Simulation summary

Q: What does DD-r2SCAN give for the lithium interstitial neighboring nitrogen on the oxygen site in alpha-quartz silicon dioxide (P3₂21) (spin-polarized, total moment 1 μB at charge state +1 and 0 μB at charge state 0)?
A: The (1+/0) thermodynamic transition level above the valence band edge is 4.16 eV and the (1+/0) thermodynamic transition level below the conduction band edge is 6.42 eV.

Q: What does HISS give for Te on O's site in alpha-Al2O3 (R-3c) (net spin 0 μB at charge 0 and 1 μB at charge -1) (remark: one charge is never the lowest (negative U); this method missed its lab check)?
A: The (0/1−) thermodynamic transition level above the valence band edge is 8.75 eV and the (0/1−) thermodynamic transition level below the conduction band edge is 0.70 eV.

Q: What does HISS give for O on Si's site in diamond cubic Si (Fd-3m) (net spin 0 μB at charge 0 and 1 μB at charge -1) (remark: it has rearranged away from the named sites; this method missed its lab check)?
A: The (0/1−) thermodynamic transition level above the valence band edge is 1.02 eV and the (0/1−) thermodynamic transition level below the conduction band edge is 0.40 eV.
Experimentally, Si (Fd-3m) has a defect level above the valence band of 0.41 eV (for O, acceptor, one of two levels) and a defect level below the conduction band of 0.16 eV (for O, acceptor (-/0), off-centre substitutional site).

Q: What does HSE give for hydrogen on the selenium site in Ge₄Se₃S (P1̄) (chemically ordered alloy, 2i site, 3 Ge neighbors, mean bond length 2.57 Å) (remark: this method missed its lab check)?
A: The (1+/1−) thermodynamic transition level above the valence band edge is 0.63 eV and the (1+/1−) thermodynamic transition level below the conduction band edge is 0.84 eV.

Task: estimate the HISS result for an oxygen-site vacancy neighboring yttrium on the hafnium site in monoclinic hafnium dioxide (oxygen site having 3 hafnium neighbours, mean distance 2.08 Å, excess of spin-up over spin-down worth 1 μB at charge 0 and 0 μB at charge -1) (remark: this method missed its lab check).
Answer: (0/1−) thermodynamic transition level above the valence band edge 5.19 eV and (0/1−) thermodynamic transition level below the conduction band edge 1.38 eV

Q: What does HSE give for Au on Ga's site in GaAl7N8 (Cm) (an ordered alloy) (remark: spin-orbit coupling matters here, and is left out; less sure for a partly filled d or f shell; the host's gap may be too narrow)?
A: The (1+/0) thermodynamic transition level above the valence band edge is 1.16 eV, the (1+/0) thermodynamic transition level below the conduction band edge is 4.07 eV, the (0/1−) thermodynamic transition level above the valence band edge is 2.00 eV, the (0/1−) thermodynamic transition level below the conduction band edge is 3.23 eV, the (1−/2−) thermodynamic transition level above the valence band edge is 2.62 eV and the (1−/2−) thermodynamic transition level below the conduction band edge is 2.61 eV.

Q: What does DD-RSH-CAM + a hydrogenic model with r2SCAN's band mass give for Te on P's site in zinc-blende BP (F-43m) (remark: this method missed its lab check)?
A: The (1+/0) thermodynamic transition level above the valence band edge is 1.90 eV and the (1+/0) thermodynamic transition level below the conduction band edge is 0.06 eV.

Q: What does PBEsol on r2SCAN geometries give for a-SiOₓ, x = 1.5, with a single Ge interstitial (lowest-energy site per supercell, averaged over supercells) (remark: not checked against measurements; the glass is a bond-switching model; charge or spin leaves the guest in some cells; inside a band)?
A: The (2+/1+) thermodynamic transition level above the valence band edge is -0.38 eV.

Task: estimate the HISS result for an oxygen-site vacancy neighboring carbon on the oxygen site in monoclinic gallia (4-fold Ga-coordinated O site (mean distance 2.01 Å) and 3-fold Ga-coordinated O site (mean distance 1.87 Å), total magnetic moment 0 μB for q = +2 and 1 μB for q = +1, metastable configuration for q = +1) (remark: one charge is never the lowest (negative U); this method missed its lab check).
Answer: (2+/1+) thermodynamic transition level above the valence band edge 4.23 eV and (2+/1+) thermodynamic transition level below the conduction band edge 1.16 eV

Task: estimate the DD-RSH-CAM result for tantalum on the zinc site in ZnMgO₂ (Pmc2₁) (chemically ordered alloy) (remark: spin-orbit coupling matters here, and is left out; less sure for a partly filled d or f shell; a lower state may be missing; the host's gap may be too wide).
Answer: (3+/2+) thermodynamic transition level above the valence band edge 4.47 eV, (3+/2+) thermodynamic transition level below the conduction band edge 1.26 eV, (2+/1+) thermodynamic transition level above the valence band edge 4.87 eV and (2+/1+) thermodynamic transition level below the conduction band edge 0.86 eV

Q: What does PBEsol on r2SCAN geometries give for an added Bi atom in a-SiN:H (H content 20 at.%) (lowest-energy site per supercell, averaged over supercells) (remark: not checked against measurements; the glass is a bond-switching model; the guest binds to a flaw of the glass in some cells; this method may prefer other sites)?
A: The (0/1−) thermodynamic transition level above the valence band edge is 1.80 eV.

Q: What does HSE give for gold on the indium site in bixbyite indium sesquioxide (Ia3̄) (on In bonded to 6 O at 2.19 Å on average, magnetization 1 μB per cell at charge +1 and 0 μB per cell at charge 0, not the lowest-energy form at charge +1) (remark: one charge is never the lowest (negative U))?
A: The (1+/0) thermodynamic transition level above the valence band edge is 1.11 eV and the (1+/0) thermodynamic transition level below the conduction band edge is 1.50 eV.